First-principles data

the reaction SiH3Cl* → SiH2Cl* + H* on Si-terminated PtSi(011) (axes b < a < c) precovered with 3.8 CH2CHCH2 per nm², 1.58 nm² cell by optB88-vdW//rev-vdW-DF2 (remark: not checked against measurements) → reaction energy (each species adsorbed separately) -0.67 eV
SnO2(110) (rutile, initially clean) + 3.1 HBr(ads) per nm², surface unit cell of 1.29 nm² by r²SCAN+rVV10 (remark: sensitive to the slab's thickness) → mean Bader charge before the modification (surface Sn bonded to 1 Br of the added atoms) 2.53 e, mean Bader charge after the modification (surface Sn bonded to 1 Br of the added atoms) 2.47 e, mean length of the intact back bonds to O before the modification (surface Sn bonded to 1 Br of the added atoms) 2.035 Å, mean length of the intact back bonds to O after the modification (surface Sn bonded to 1 Br of the added atoms) 2.081 Å
Ru(C5H5)2 adsorbed on the clean Re(0001) surface, coverage 0.95 per nm², reacted: split into RuC10H8 (on Re) and 2 × H (on Re), 2 C-H bonds opened by r²SCAN+rVV10 (remark: this method missed its lab check; other products may be lower) → reactive adsorption energy from the gas (negative if exothermic) -2.91 eV
orthorhombic Sb2Se3, Cl interstitial (Cl_i) by DD-RSH-CAM (remark: a lower state may be missing; the guest may have taken a host atom's site; this method missed its lab check) → transition level above valence band (+3/+1) 0.37 eV, transition level below conduction band (+3/+1) 1.00 eV, transition level above valence band (+1/-1) 0.70 eV, transition level below conduction band (+1/-1) 0.67 eV
polar orthorhombic (Pca21) Hf0.5Zr0.5O2 with La on 6.25% of the cation sites, Ce on 3.12% of the cation sites and compensating vacancies on 1.56% of the O sites, stress-free, one quasi-random Zr15Hf14La2CeO63 cell, uniform polarization reversal through the tetragonal structure by LDA (remark: not checked against measurements; the tetragonal structure is distorted) → switching barrier 40.6 meV per formula unit, energy of the reversed state relative to the start, with the dopants left in place 32.3 meV per formula unit, spontaneous polarization (half the charge switched along c) 46.6 μC/cm²
rock salt ZnO with S on 2.08% of the anion sites, stress-free, Zn48O47S cell by PBEsol (remark: not checked against measurements) → lattice constant a 4.283 Å
amorphous In-Zn-O with In:Zn = 1:5, Zn atom (bonded to 4 O; 2.70 Å from the defect) at interstitial H (charge -1; as a hydroxyl; nearest metals Zn at 2.4 Å, Zn at 2.4 Å, Zn at 2.7 Å, Zn at 2.7 Å and Zn at 3.0 Å) by r2SCAN (remark: not checked against measurements; a learned potential made the glass; it may ionize in a larger cell; metals trap two of the electrons, and in HSE06 such forms are almost never as stable as charge +1; includes a lasting rearrangement of the glass; without the cell's charged background, about 0.2 eV higher per unit of positive charge; with the core hole its sign may differ) → initial-state Zn 1s binding-energy shift (relative to its element's mean in the defect-free film) 0.06 eV, initial-state Zn 1s binding-energy shift (relative to the same atom without the defect) 0.09 eV
HCOO adsorbed on Rh(211) precovered with 5.6 Cl per nm², 1.07 nm² cell by rev-vdW-DF2 (remark: this method missed its lab check on clean surfaces) → formation energy (against H2O(g), CH4(g) and H2(g)) 1.63 eV, change in adsorption energy from the clean surface (positive if weaker) 0.93 eV